First-principles data

rev-vdW-DF2 gives the band of the bend of CH bonded to two C and Hf (mixed with the skeletal bend at CH bonded to two C and Hf; the 6th highest in wavenumber of 6 such; 4 modes per cell) at the reacting site after the step HfCp(NMe2)3 → Hf(C5H5)(NMe2)2* + NMe2* on p(2×2) asymmetric-dimer phase of bare Si(100) (1.2 nm² supercell) (remark: not checked against measurements; the product may have lower forms) an integrated IR absorption intensity per cell, polarised along the surface normal of 7.6 km/mol.
binary-encounter-Bethe (BEB) theory on G0W0 levels//ωB97X-D3(BJ) predicts that gaseous SiF2(OMe) (name: difluoro(methoxo)silicon) (remark: not checked against measurements) has an electron-impact ionization rate constant (Maxwellian EEDF, T_e = 2 eV) of 1.1e-16 m³/s, an electron-impact ionization rate constant (Maxwellian EEDF, T_e = 3 eV) of 1e-15 m³/s, an electron-impact ionization rate constant (Maxwellian EEDF, T_e = 5 eV) of 7.8e-15 m³/s and an electron-impact ionization rate constant (Maxwellian EEDF, T_e = 10 eV) of 4.9e-14 m³/s.
r2SCAN on r2SCAN+rVV10 geometries gives a C atom (in C12H29N3Ta; bonded to 3 H and C; one of 7 alike) of the adsorbed product of the step O-H* + Ta(NtBu)(NEt2)3 → O-Ta(NtBu)(NEt2)2* + HNEt2 on hydroxylated m-HfO2(-111) slab with 2.3 singly coordinated and 2.3 bridge-bonded OH groups per nm² of surface (adsorbate coverage of 0.76 per nm²) (remark: the product may have lower forms) a ground-state Bader charge of C of -0.01 e, a Bader charge on C in the core-hole state, including the charge of the hole of -1.10 e, a gain in QTAIM electron population of the adsorbate due to the core hole (exaggerates the charge transfer) of 0.11 and a full span of initial-state C 1s XPS shifts within the set of like atoms (highest − lowest) of 0.59 eV.
r²SCAN gives ZrN (Fm-3m) (strained along the (111) plane normal, no lateral cell relaxation) (remark: not checked against measurements; approximate; only a few wavevectors were tested) a critical true stress σ_c (phonon instability occurs first) of 51.7 GPa and a critical engineering tensile strain ε_c for the first lattice instability of 16.2 %.
rev-vdW-DF2 predicts that an ordered monolayer of the alkyne C6H10 (R-C≡CH → RCC* + ½ H2, R = butyl) on (111) face of bare platinum (packing density 4.28 molecules/nm², 2 per supercell) (remark: includes a rearrangement of the surface) has a number of gauche defects in the tails of 0 per cell, an average number of bonds formed with the substrate of 4.5 per molecule and an average adsorbate–substrate bond length d(C–Pt) of 2.08 Å.
r2SCAN on HSE06 geometries gives lithium incorporated on the magnesium sublattice in MgO (charge 0, spin 1/2, about C4v symmetry, nucleus: Mg with 6 O at 2.01 to 2.21 Å, 2.21 Å from the atom with the most spin) (remark: HSE06, which gave the structure, may spread the hole too far) a ²⁵Mg quadrupolar coupling constant C_Q of 2.71 MHz and a local spin population from Voronoi analysis of 0.002 electrons.
r2SCAN+rVV10 gives the (010) surface of NiSi (indexed in Pnma with b as the shortest axis), initially clean, following adsorption of 21.3 oxygen atoms per nm² (surface unit cell of 1.13 nm²) (remark: a rebuilt layer, which a real surface needn't reach; the starting surface has a lower form) a back bonds broken per computational cell of 85.
HSE06 on r2SCAN+rVV10 geometries gives a heterostructure of monolayer SnS2 on polar monolayer CuGaP2Se6 (cells: √3×√3 on 1×1, rotation: 30°, strained to fit: polar layer, its dipole: away from SnS2, its contact side: without Cu) (remark: not checked against measurements) a valence band top relative to E_vac on the upper side, at the folded-zone Γ point of the supercell of -6.441 eV, a projected weight of the highest-energy valence band state on layer 1 from the bottom of 100 %, a projected weight of the highest-energy valence band state on layer 2 from the bottom of 0.00 %, a CBM vs. the upper vacuum level, at the folded-zone M point of the supercell of -4.928 eV, a layer-projected weight of the conduction band minimum (CBM) on layer 1 from the bottom of 3 % and a layer-projected weight of the conduction band minimum (CBM) on layer 2 from the bottom of 97 %.
r2SCAN+rVV10 gives the reaction O(surface) + H2S(g) → S(surface) + H2O(g) on initially bare rutile TiO2(110), after replacing 0.9 O per nm² by S (surface unit cell of 1.15 nm²) (remark: not checked against measurements; sensitive to the slab's thickness) a coverage-averaged reaction energy, 0 → this coverage of 0.69 eV.
r2SCAN+rVV10 predicts that ferroelectric orthorhombic (Pca2_1) Hf0.5Zr0.5O2(111) sandwiched between short-circuited Ir(111) electrodes (6 cation planes thick, ordered alloy, fcc Ir strained to fit the film, abrupt single-domain model, polarization counted from cubic fluorite, with 1/2 O added and 1/2 H added for each outermost cation at its top interface, polarized toward the top interface, planes counted from the interface that the polarization points away from) (remark: not checked against measurements) has a DOS(E_F) of cation plane 1 of 0.044 per eV per cation, a DOS(E_F) of cation plane 2 of 0.0025 per eV per cation, a DOS(E_F) of cation plane 3 of 0.00013 per eV per cation, a DOS(E_F) of cation plane 4 of 0.00011 per eV per cation, a DOS(E_F) of cation plane 5 of 0.0018 per eV per cation and a DOS(E_F) of cation plane 6 of 0.033 per eV per cation.
r²SCAN gives vacant O site near the boundary between non-crystalline ZrO2 and non-crystalline SiO2 (interface 2, depth 1.3 Å into a-ZrO2, 3 zirconium neighbors) (remark: one site in one model; the defect moves or rebonds away from this site; a nearby site is lower; a lower state of another sort isn't counted; a lower structure may be missing; the same calculation in HSE06 missed its lab check) a Fermi level above the amorphous ZrO2 VBM at which charge states +2 and 0 have equal formation energy of 2.99 eV.
CCSD(T)//ωB97X-D3(BJ) predicts that gaseous HfCl2(OMe)2 (name: dichlorodimethoxohafnium) (remark: not checked against measurements) has an IP_vert of 10.86 eV, an adiabatic ionization energy of 10.25 eV, an adiabatic electron affinity of 0.13 eV and a negative-ion vertical detachment energy of 1.87 eV.